Computed values

compound & space group & system & method & remark & result \\
\hline
Ti5SnN6 & C2/m & - & PBE & - & a 15.86 Å; lattice parameter b 3.050 Å; unit-cell parameter c 5.395 Å \\
diindium pentatelluride & Cmc21, No. 36 & - & revTPSS & - & calculated max. energy gap near EF 0.642 eV; calculated occupied-unoccupied gap 0.642 eV \\
Co6NiPdSi8 & R3 & - & PET-OMat-S (machine-learned potential) & - & Hill shear modulus 93.21 GPa; E_Hill 243.4 GPa; single-crystal elastic constant C11 337.7 GPa; single-crystal elastic constant C12 142.6 GPa; single-crystal elastic constant C13 143.5 GPa; single-crystal elastic constant C33 342.9 GPa \\
Hf2N2O & I4/mmm, No. 139 & (101) surface plane, 11.2 Å thin film & r2SCAN & - & surface formation energy 1.19 J/m2 \\
Zn2Mg3O5 & Immm, No. 71 & (001) surface plane, 22.5 Å thin film & PBEsol+D3(BJ) & - & calculated minimum direct band gap 1.353 eV \\
GaIn5Se6 & - & two-dimensional (2D) nanosheet & PBE0@PBE & doubtful & VBM depth below vacuum 6.72 eV \\
TiSiGe & P2/c & (001) surface, 9.0 Å film & r2SCAN & - & work function φ 4.76 eV \\
thorium digermanide & - & (001)-oriented film, around 10 angstroms thick, outermost thorium swapped out for zirconium & HSEsol & - & calculated Eg 0.00 eV \\
1T-PtSe2 & P-3m1 & sheet, 2 layers & r2SCAN & - & VBM depth below vacuum 5.18 eV \\
NbTa3O10 & Pm, No. 6 & neutral niobium self-interstitial, 28-atom supercell & PBEsol & doubtful: the moment doesn't fit the electron count, so bands are partly filled on this k-mesh & calculated max. energy gap near EF 1.815 eV; calculated occupied-unoccupied gap 0.000 eV \\
CuCoFe2 & Pmmm, No. 47 & (110) surface plane, 8.3 Å thin film & PBEsol & - & magnetic moment per atom 1.76 μB per atom \\
TiTaSi2 & Cmmm, No. 65 & (100) surface plane, 10.5 Å thin film & LDA & - & work function φ 4.31 eV \\